We ran DFT-PBEsol on CoFeSc2O6 (space group R3) (remark: doubtful) and found that its lattice constant c is 13.57 Å.

When PbCaF4 (space group P2_1/m) is calculated with DFT-PBEsol, the lattice constant c is 7.282 Å and the β of the conventional cell is 93.79 °.

We ran DFT-PBEsol on a gallium-on-tin substitution (site 3 of 3) in Sn3In3Au2Ni2 (space group P3m1) (doped with 16.7% gallium) (remark: doubtful) and found that its lattice constant c is 13.00 Å.

We ran DFT-PBE on trigonal Te (space group P3121) and found that its lattice constant c is 5.953 Å and its density is 6.148 g/cm³. As measured, it has a = 4.457, c = 5.927 Å (A8 (Se type), hexagonal, 298 K) and a density of 6.2 g/cm³ (trigonal, 298 K).

When P substituting for As in NbAs (space group I41md) (1 in 18) is calculated with DFT-r2SCAN (remark: doubtful), the lattice constant c is 11.73 Å.

When an antimony-on-tellurium substitution (site 2 of 4) in Sn4PbSeTe4 (space group Fmm2) (1 out of 12) is calculated with DFT-PBE, the lattice constant c is 32.18 Å, the mean distance from the doped site to its 6 nearest neighbours is 3.133 Å and the change in volume per atom is -1.153 %.

We ran rev-vdW-DF2 on LiOH (space group P4/nmm) (remark: doubtful) and found that its lattice constant c is 4.272 Å. In experiments on LiOH (P4/nmm), a = 3.55, c = 4.33 Å (PH4I type (B10)).

When a silicon-on-indium substitution (next to 1 In and 3 Te) in GaIn3TeSe3 (space group P3m1) (1 out of 12) is calculated with PBE+D3(BJ) (remark: doubtful), the lattice constant c is 16.52 Å.

We ran DFT-PBEsol on Zn substituting for Cu in hcp Cu (space group P63/mmc) (under -1.2% of biaxial strain in the (0001) plane, 2.78% Zn) (remark: doubtful: differences from other cells or methods may come from unequal k-meshes, smearings or other settings) and found that its lattice constant c is 4.196 Å, its mean distance from the doped site to its 12 nearest neighbours is 2.533 Å and its change in volume per atom is 0.638 %.

We ran DFT-PBEsol on a phosphorus-on-oxygen substitution in anatase-type zirconium(IV) oxide (space group I4_1/amd) (1 out of 20) and found that its lattice constant c is 10.62 Å, its mean distance from the doped site to its 3 nearest neighbours is 2.513 Å and its change in volume per atom is 2.611 %.

When Ni substituting for Zn in BaCuZnAs2 (space group I-4m2) (20% Ni) is calculated with DFT-PBE (remark: doubtful), the lattice constant c is 12.68 Å.

We ran PBE+D3(BJ) on RhAsI (space group P3m1) (remark: doubtful) and found that its lattice constant c is 5.380 Å.

When a bromine-on-selenium substitution in GaInSeTe (space group R3m) (doped with 14.3% bromine) is calculated with PBE+D3(BJ) (remark: doubtful), the lattice constant c is 24.73 Å.

We ran rev-vdW-DF2 on a rhenium-on-molybdenum substitution (site 2 of 2) in Mo2WTe6 (space group P3m1) (1 out of 8) (remark: doubtful) and found that its lattice constant c is 21.18 Å.

When an indium-on-silicon substitution (site 3 of 3) in Si5C3Ge2 (space group I-4m2) (doped with 20% indium) is calculated with DFT-r2SCAN, the lattice constant c is 26.32 Å, the mean distance from the doped site to its 2 nearest neighbours is 2.210 Å and the change in volume per atom is 7.033 %.

We ran DFT-PBE on 2H-AlAuO2 (remark: doubtful) and found that its lattice constant c is 12.42 Å.

We ran DFT-PBEsol on a hafnium-on-sodium substitution (site 1 of 3) in BaNa4K (space group P-6m2) (doped with 12.5% hafnium) and found that its lattice constant c is 11.77 Å, its mean distance from the doped site to its 6 nearest neighbours is 3.518 Å and its change in volume per atom is -9.210 %.

When a silver-on-copper substitution in copper monoxide (space group P4_2/mmc) (doped with 25% silver) is calculated with DFT-PBE, the lattice constant c is 5.199 Å, the mean distance from the doped site to its 4 nearest neighbours is 2.212 Å and the change in volume per atom is 8.240 %.

We ran DFT-PBEsol on Hf substituting for V in TaV2 (space group I41/amd) (under -1.5% of biaxial strain in the (001) plane, 25% Hf) and found that its lattice constant c is 7.661 Å, its mean distance from the doped site to its 6 nearest neighbours is 2.570 Å and its change in volume per atom is 6.055 %.

We ran rev-vdW-DF2 on a lead-on-antimony substitution (site 2 of 2) in trigonal GST147 (1 out of 12) (remark: doubtful) and found that its lattice constant c is 23.78 Å.

When O substituting for F (10-fold site) in NaYF4 (space group R-3m) (25% O) is calculated with DFT-PBE (remark: doubtful), the lattice constant c is 19.49 Å, the mean distance from the doped site to its 10 nearest neighbours is 2.610 Å and the change in volume per atom is 2.133 %.

We ran DFT-PBEsol on a bismuth-on-silicon substitution (site 4 of 5) in SnSi5C4Ge2 (space group P3m1) (1 out of 15) (remark: doubtful) and found that its lattice constant c is 17.34 Å.

When HfTiSi4 (space group Pm) is calculated with DFT-PBEsol (remark: doubtful), the lattice constant c is 7.181 Å.

We ran DFT-PBEsol on an oxygen-on-fluorine substitution (site 5 of 5) in AlCuK4F8 (space group C2/m) (doped with 12.5% oxygen) (remark: doubtful) and found that its lattice constant c is 8.380 Å.

We ran DFT-PBEsol on a magnesium-on-sodium substitution in O3-RhNaO2 (biaxial ε∥ = -3% on (0001), 25% Mg) and found that its lattice constant c is 15.43 Å, its mean distance from the doped site to its 6 nearest neighbours is 2.138 Å and its change in volume per atom is -2.263 %.

When a niobium-on-tantalum substitution in TaTiSi2 (space group P-6m2) (1 out of 9) is calculated with DFT-r2SCAN, the lattice constant c is 8.268 Å, the mean distance from the doped site to its 12 nearest neighbours is 2.814 Å and the change in volume per atom is 0.093 %.

When AgBiBa6N2 (space group P-6m2) is calculated with DFT-PBEsol (remark: doubtful), the lattice constant c is 6.568 Å.

When an yttrium-on-potassium substitution in CuKH3 (space group I4/mcm) (1 out of 8) is calculated with DFT-r2SCAN (remark: doubtful), the lattice constant c is 7.006 Å and the change in volume per atom is -3.592 %.

When a gold-on-cobalt substitution in NiCo2RuSi8 (space group P4/mmm) (1 out of 4) is calculated with DFT-PBEsol, the lattice constant c is 5.438 Å, the mean distance from the doped site to its 8 nearest neighbours is 2.533 Å and the change in volume per atom is 4.297 %.

We ran r2SCAN+rVV10 on MgGe5O6 (space group Pmm2) (remark: doubtful) and found that its lattice constant c is 4.535 Å.

We ran DFT-PBEsol on a nickel-on-copper substitution (site 5 of 6) in Cu3Co4 (space group P3m1) (doped with 16.7% nickel) (remark: doubtful) and found that its lattice constant c is 28.46 Å.

When Al substituting for Hg in Zn2HgSeTe2 (space group I-4m2) (1 in 5) is calculated with DFT-PBEsol (remark: doubtful), the lattice constant c is 18.18 Å.